Calculated properties

Cl6CrPbRb [#149] by r²SCAN+U+rVV10 => electric field gradient V_zz at Rb -1.40 ×10²¹ V/m², η_Q(Rb) 0.00, magnitude of the Rb quadrupole coupling constant 4.53 MHz, highest nuclear quadrupole resonance frequency of rubidium 2.27 MHz, electric field gradient V_zz at Pb 10.7 ×10²¹ V/m², η_Q(Pb) 0.01